Computed values

Crystal & Symmetry & Theory & Remark & Result \\
\hline
NaAuPbTe$_{2}$ & #13 & HSE & - & computed bandgap energy 1.5 eV \\
Sr$_{2}$Au$_{2}$MgO$_{2}$Se$_{2}$ & #139 & MACE-MPA-0+D3(BJ) (machine-learned potential) & without LO-TO splitting & highest optical phonon frequency at Γ 504 cm-1 \\